Computed values

We ran rev-vdW-DF2 on CCHCHCHCHC* + O* → CCHCHCCHC* + OH* on Ru(0001) and found that its transition-state C–H bond length for the bond being broken is 1.36 angstrom, its r(H···O) of the newly forming bond in the transition structure is 1.30 angstrom, its rigid-slab imaginary frequency at the first-order saddle point, given as a positive number is 1443 cm⁻¹, its net Bader charge of the adsorbate at the transition state is -1.74 e and its zero-point vibrational energy correction to the forward reaction barrier is -0.21 eV.